Computed values

We ran ωB97X-D3(BJ) on the complex formed between WF6 and SiH3 prior to the gas-phase abstraction yielding WF5 and SiH3F (spin multiplicity 2) and found that its r(W–F) of the scissile bond is 1.84 Å, its W-F Mayer bond order (bond broken by the reaction) is 1.07, its distance between the Si and F atoms that become bonded in the reaction is 3.31 Å and its Mayer bond order of the Si–F bond formed in the reaction is 0.00.

We ran HSE06-D3(BJ)//r²SCAN+rVV10 on the etch step (*O)3Si(CH3) + HF(g) + H2O(g) → (*O)2SiF(CH3) + *OH + H2O(g) (HF breaking the Si-O back bond, with H2O as the proton's relay) on amorphous SiO2 with 4.1 Si-CH3 per nm² (at the Si that starts bonded to O at 1.62, O at 1.64, O at 1.67 and C at 1.85 Å, whose 1.62 Å bond breaks, 1.45 nm² cell) (remark: r2SCAN+rVV10 missed its lab check on barriers; a better way to the gas may need less; may include the release of crowding strain; one patch of a glass that a learned potential made; one site of one small amorphous model) and found that its effective barrier (largest energy rise from an earlier to a later state along the pathway, including desorption) is 1.04 eV.

We ran LAK on r²SCAN geometries on an O atom (bonded to 2 In and 1 Ga at 1.82 to 2.24 Å) in low-density amorphous InGaZnO4 (4.75 g/cm³) (pristine, quenched model 3) (remark: such values missed their lab check; a learned potential made the glass; the sign means little, as η is near 1) and found that its ¹⁷O quadrupole coupling constant (C_Q) is 4.24 MHz.

When TaNBr2_ad → TaBr2_ad + N_ad on TaN(10-11) (ε phase, N termination) is calculated with RPBE//rev-vdW-DF2 (remark: this method puts whole depositions too far uphill), the reaction energy at infinite separation of the adsorbed species is 1.11 eV.